Calculated properties

IrSiTe3(0001) slab (P-31m)
functional: r2SCAN+rVV10
IP: 5.1 eV

PbBi4Si5O18 (Pm)
functional: HSE06 hybrid DFT
calculated bandgap energy: 3.3 eV

Ru22H3 (P2_1/m)
functional: r2SCAN meta-GGA
mean atomic volume: 12 Å³/atom

RhInSn2 (Cmce)
functional: r2SCAN meta-GGA
mean atomic volume: 22 Å³/atom

Ta3Ir2PtAl2Sb (P-4m2)
functional: r2SCAN meta-GGA
mean atomic volume: 19 Å³/atom

Ac4Si2PO8Cl(100) slab (P2_1/m)
functional: r2SCAN+rVV10
semi-local DFT ionization potential (IP): 3.96 eV
EA (semi-local DFT): 1.30 eV

L21 Fe2TiGa
functional: r2SCAN meta-GGA
density: 7.19 g cm⁻³
energy relative to competing phases: 103 meV per atom
cohesive energy per atom: 4.40 eV/atom
density of states at the Fermi level: 1.41 per eV per atom

Sr9Sb2Te6 (P-4m2)
functional: r2SCAN+rVV10
ΔEf: -1.8 eV/atom